First-principles data

According to rSCAN, Ba2FeTaO6 [P4/mmm] (+3% biaxial strain in the (001) plane) (remark: not the ground state) has a magnetic moment of 0.48 Bohr magnetons per atom.
According to PBEsol, rhombohedral LaBiFe2O6 [#155] (-2.4% biaxial strain in the (0001) plane) has a magnetic moment of 0.56 Bohr magnetons per atom.